Simulation summary

Compound  Symmetry  Functional  Shear modulus (VRH average) [GPa]  Hill Young's modulus E<sub>H</sub> [GPa]  Poisson's ratio (Voigt–Reuss–Hill average)  Aggregate compressional wave velocity V<sub>P</sub> [km s⁻¹]  Transverse elastic wave velocity in the polycrystal [km s⁻¹]  Debye temperature from elastic wave velocities [K]
hexagonal CaAgP  P6<sub>3</sub>/mmc, no. 194  PET-OMAD-S (machine-learned potential)  36.28  91.96  0.267  4.818  2.715  330.6